DFT results

Task: estimate the HISS result for interstitial H near the interface of amorphous Al2O3 on β-Ga2O3(-201) (0.0 Å into the β-Ga2O3 from interface 2, bonded to 1 O at charge +1, bonded to 1 Ga at charge -1) (remark: one site in one model; one charge is only metastable; the H stays a proton, with its electrons on the stack's own atoms; the same calculation in HSE06 missed its lab check).
Answer: transition level above valence band of β-Ga2O3 (+1/0) 5.86 eV